First-principles data

Crystal, Space group, System, Functional, Remark, Result, measured
rock salt sodium bromide, Fm-3m, "(110) facet, 10.6-Å-thick slab", DFT-PBE, -, surface formation energy 0.26 J m-2, "NaBr (Fm-3m): surface energy = 0.178 J/m² ((001) face, extrapolated to 0 K, cleavage or contact angle)"
quartz (silica), P3_121, "(0001) facet, 9.2-Å-thick slab", HSE06@PBE, -, IP 9.77 eV, SiO2 (amorphous): ionisation energy = 9.4 eV
Fe2Co6PdPtNi6, I4mm, -, DFT-PBE, -, E_f -0.02 eV/atom, -
CaNi2Ge2 (calcium nickel germanide), I4/mmm, -, PET-OMat-S (machine-learned potential), -, average volume per atom 16.8 Å^3/atom, -
HfZr2Se6 (hafnium zirconium selenide), -, "P substitutional on Se (P_Se) in a sheet, 1/24 substitution", r2SCAN+rVV10, -, vacuum work function 6.06 eV, -
TiNbSi4, Amm2, "(010) surface, 5.3 Å film", PET-OMat-S (machine-learned potential), -, surface formation energy 1.94 J m-2, -
Ge3Si2Sn, Cm, "neutral vacancy on the Ge sublattice (V_Ge) (site 4 of 4), 36-site supercell", DFT-r2SCAN, doubtful, net spin magnetization integrated over the cell 0.250 μB; maximum local spin moment 0.058 μB, -
AuCuAl4 intermetallic, Cccm, "neutral vacancy on the Au sublattice (V_Au), 36-site supercell", DFT-PBEsol, -, electronic density of states near the Fermi level (within about 0.4 eV) 0.367 states/eV per atom, -
cesium chloride, Pm-3m, "(110) facet, 11.2-Å-thick slab", PET-OMat-S (machine-learned potential), -, surface formation energy 0.14 J m-2, -
NiBrI, R3m, -, PBE+D3(BJ), -, theoretical widest gap in the density of states around EF 0.294 eV; theoretical ε(lowest unoccupied) − ε(highest occupied) 0.294 eV, -
Y2InN3 (yttrium indium nitride), I4/mmm, "neutral In interstitial (In_i), 30-site supercell", RPBE, -, theoretical widest gap in the density of states around EF 0.637 eV; theoretical ε(lowest unoccupied) − ε(highest occupied) 0.000 eV, -
MoS2Se2W, P3m1, "neutral vacancy on the S sublattice (V_S) (next to 3 Mo), 24-site supercell", PBE+D3(BJ), -, average outward breathing displacement of the defect's nearest neighbours -0.027 angstrom; max. displacement of host atoms 0.035 angstrom, -
AgAl intermetallic, P-6m2, "(11-20) facet, 6.0-Å-thick slab", PET-OMat-S (machine-learned potential), -, surface formation energy 0.78 J m-2, -
RuSn2 intermetallic, I4/mcm, -, PET-OMat-S (machine-learned potential), -, E_f -0.13 eV/atom, -
NbMo2CrN4 (niobium molybdenum chromium nitride), P-6m2, "Mn substitutional on Cr (Mn_Cr), 1/4 substitution", DFT-PBEsol, doubtful, substitutional energy 1.09 eV, -
hcp Al, P63/mmc, "(10-10) surface, 7.4 Å film", DFT-PBEsol, -, average nearest-neighbor distance 2.808 angstrom; height difference between the highest and lowest nuclei in the film 5.560 angstrom; smallest interatomic separation 2.807 angstrom, -
IrNiSi2 (iridium nickel silicide), Pmn2_1, -, DFT-PBE, -, unit-cell parameter a 3.477 angstrom; b-axis length 5.265 angstrom; cell parameter along the c axis 5.916 angstrom; density 9.417 g cm⁻³; average nearest-neighbor distance 2.368 angstrom; smallest interatomic separation 2.361 angstrom, -
Hg2O4Si, Fddd, "2D form, 2-layer slab", DFT-HSE06, -, theoretical bandgap energy 4.23 eV, -
BaCaZr2O6 (barium calcium zirconium oxide), Fm-3m, -, DFT-PBEsol, -, theoretical bandgap energy 3.22 eV, -
TlSe-type thallium indium disulfide, -, "(100) facet, 15.5-Å-thick slab", HSE06@PBE, -, electron affinity 4.72 eV, -
CGeSiTi, P3m1, -, MACE-MPA-0 (machine-learned potential), doubtful: it relaxed to a cell whose proportions differ from the given one's by over 8%, E_f -0.01 eV/atom, -
RuCoAl2, P4/mmm, -, MACE-MPA-0 (machine-learned potential), -, Hill shear modulus 116.0 GPa; Young's modulus (Voigt–Reuss–Hill average) 287.8 GPa; elastic stiffness constant C11 321.6 GPa; elastic stiffness constant C12 120.0 GPa; elastic stiffness constant C13 107.2 GPa; elastic stiffness constant C33 349.0 GPa, -
Bi2Ge2Te5, Cm, -, PET-OMat-S (machine-learned potential), -, maximum zone-centre phonon frequency ω_max of the modelled cell 166.7 cm⁻¹, -
SnSi3 (tin silicide), P-3m1, "(10-10) facet, 10.5 Å layer with hydrogen surface passivation", MACE-MPA-0 (machine-learned potential), -, surface energy γ relative to the bulk crystal and gas-phase H2 0.041 J m-2, -